formula & system & method & remark & result \\
\hline
indium zinc oxide (amorphous, 1 In per 2 Zn) & Zn atom (bonded to 4 O; to 5 O without the defect; 3.95 Å from the defect) at an O vacancy holding one H (charge -1; as H on metal; the missing O was bonded to 2 In and 2 Zn; nearest metals Zn at 1.9 Å, In at 2.1 Å, Zn at 2.4 Å, In at 2.5 Å and Zn at 2.9 Å) & r2SCAN meta-GGA & such values missed their lab check; a learned potential made the glass; it may ionize in a larger cell; metals trap two of the electrons, and in HSE06 such forms are almost never as stable as charge +1; includes a lasting rearrangement of the glass & ⁶⁷Zn NMR quadrupolar coupling parameter C_Q 21.9 MHz; asymmetry parameter η of the electric field gradient tensor 0.54 \\
gallium zinc oxide (amorphous, 1 Ga per 1 Zn) & Zn atom (bonded to 4 O; 2.43 Å from the defect) at interstitial H (charge -1; as a hydroxyl; nearest metals Zn at 2.4 Å, Ga at 2.5 Å, Ga at 2.6 Å, Zn at 2.7 Å and Ga at 3.0 Å) & HSE06 on r2SCAN geometries & such values missed their lab check; a learned potential made the glass; metals trap two of the electrons; includes a lasting rearrangement of the glass & ⁶⁷Zn NMR quadrupolar coupling parameter C_Q -23.4 MHz \\
indium zinc oxide (amorphous, 1 In per 1 Zn) & Zn atom (bonded to 5 O; to 4 O without the defect; 2.99 Å from the defect) at an O vacancy (charge +2; the missing O was bonded to 3 In and 1 Zn; nearest metals Zn at 1.8 Å, In at 2.5 Å, In at 2.7 Å, In at 2.7 Å and Zn at 3.0 Å) & HSE06 on r2SCAN geometries & such values missed their lab check; a learned potential made the glass; includes a lasting rearrangement of the glass & ⁶⁷Zn NMR quadrupolar coupling parameter C_Q 18.4 MHz \\
gallium zinc oxide (amorphous, 1 Ga per 2 Zn) & Zn atom (bonded to 5 O; to 4 O without the defect; 3.00 Å from the defect) at an O vacancy (charge +2; the missing O was bonded to 4 Zn; nearest metals Zn at 1.9 Å, Zn at 2.1 Å, Zn at 2.4 Å, Zn at 3.0 Å and Zn at 3.3 Å) & HSE06 on r2SCAN geometries & such values missed their lab check; a learned potential made the glass & ⁶⁷Zn NMR quadrupolar coupling parameter C_Q -24.7 MHz \\
gallium zinc oxide (amorphous, 2 Ga per 1 Zn) & Zn atom (bonded to 4 O; 2.70 Å from the defect) at an O vacancy holding two H (charge +2; as one H on metal and a hydroxyl; the missing O was bonded to 2 Ga and 1 Zn; nearest metals Zn at 1.7 Å, Ga at 1.8 Å, Ga at 3.1 Å, Ga at 3.3 Å and Ga at 3.3 Å) & HSE06 on r2SCAN geometries & such values missed their lab check; a learned potential made the glass; includes a lasting rearrangement of the glass; the sign means little, as η is near 1 & ⁶⁷Zn NMR quadrupolar coupling parameter C_Q 28.0 MHz \\
amorphous indium gallium zinc oxide with an atomic ratio of In:Ga:Zn = 2:1:3 & Zn atom (bonded to 5 O; 3.28 Å from the defect) at an O vacancy holding one H (charge -1; as H on metal; the missing O was bonded to 2 In and 1 Ga; nearest metals In at 1.9 Å, Ga at 1.9 Å, In at 2.4 Å, Zn at 2.6 Å and Zn at 3.3 Å) & r2SCAN meta-GGA & such values missed their lab check; a learned potential made the glass; it may ionize in a larger cell; metals trap two of the electrons, and in HSE06 such forms are almost never as stable as charge +1 & ⁶⁷Zn NMR quadrupolar coupling parameter C_Q -11.6 MHz; asymmetry parameter η of the electric field gradient tensor 0.63 \\
gallium zinc oxide (amorphous, 1 Ga per 5 Zn) & Zn atom (bonded to 4 O; 3.04 Å from the defect) at interstitial H (charge -1; as H on metal; nearest metals Zn at 1.7 Å, Zn at 2.0 Å, Zn at 2.4 Å, Zn at 2.5 Å and Zn at 2.9 Å) & r2SCAN meta-GGA & such values missed their lab check; a learned potential made the glass; usually not the lowest form at this charge; the sign means little, as η is near 1 & ⁶⁷Zn NMR quadrupolar coupling parameter C_Q -21.1 MHz; asymmetry parameter η of the electric field gradient tensor 0.94 \\
amorphous In-Ga-Zn oxide (In:Ga:Zn = 1:4:1) & Zn atom (bonded to 4 O; 3.57 Å from the defect) at an O vacancy with one H 2.0 Å away (charge -1; as H on metal; the missing O was bonded to 1 In and 2 Ga; the metals nearest to the vacant site are Ga at 1.5 Å, In at 1.6 Å, Ga at 2.3 Å, Ga at 3.3 Å and Zn at 3.6 Å) & LAK on r2SCAN geometries & such values missed their lab check; a learned potential made the glass; metals trap two of the electrons, and in HSE06 such forms are almost never as stable as charge +1 & ⁶⁷Zn NMR quadrupolar coupling parameter C_Q 31.7 MHz \\
a-InGaZnO$_{4}$ (low density, 5.53 g/cc) & Zn atom (bonded to 4 O; to 5 O without the defect; 2.76 Å from the defect) at interstitial H (charge +1; as a hydroxyl; nearest metals Zn at 2.4 Å, Ga at 2.7 Å, Zn at 2.8 Å, Ga at 2.8 Å and Zn at 2.9 Å) & LAK on r2SCAN geometries & such values missed their lab check; a learned potential made the glass & ⁶⁷Zn NMR quadrupolar coupling parameter C_Q 30.4 MHz \\
amorphous In-Zn oxide (In:Zn = 1:5) & Zn atom (neighbours O at 1.92, 2.01 and 2.03 Å; H at 1.66 Å; nearest metal Zn at 2.94 Å; 1.66 Å from the defect) at interstitial H (charge -1; as H on metal; nearest metals Zn at 1.7 Å, Zn at 1.8 Å, Zn at 2.2 Å, Zn at 2.7 Å and Zn at 2.7 Å) & LAK on r2SCAN geometries & such values missed their lab check; a learned potential made the glass; usually not the lowest form at this charge & ⁶⁷Zn NMR quadrupolar coupling parameter C_Q 31.3 MHz; asymmetry parameter η of the electric field gradient tensor 0.33 \\
amorphous In-Ga-Zn oxide (In:Ga:Zn = 1:3:2) & Zn atom (bonded to 4 O; 3.26 Å from the defect) at an O vacancy holding one H (charge -1; as H on metal; the missing O was bonded to 2 Ga and 2 Zn; nearest metals Ga at 1.8 Å, Zn at 2.2 Å, Ga at 2.4 Å, Zn at 3.3 Å and Ga at 3.6 Å) & HSE06 on r2SCAN geometries & such values missed their lab check; a learned potential made the glass; metals trap two of the electrons, and in HSE06 such forms are almost never as stable as charge +1 & ⁶⁷Zn NMR quadrupolar coupling parameter C_Q 12.0 MHz \\
amorphous indium gallium zinc oxide with an atomic ratio of In:Ga:Zn = 1:2:1 & Zn atom (bonded to 4 O; 3.96 Å from the defect) at an O vacancy holding two H (charge 0; as two H on metals; the missing O was bonded to 2 Ga and 1 Zn; nearest metals Zn at 1.7 Å, Ga at 1.9 Å, Ga at 2.1 Å, Ga at 3.1 Å and Zn at 3.3 Å) & r2SCAN meta-GGA & such values missed their lab check; a learned potential made the glass & ⁶⁷Zn NMR quadrupolar coupling parameter C_Q 31.9 MHz; asymmetry parameter η of the electric field gradient tensor 0.26 \\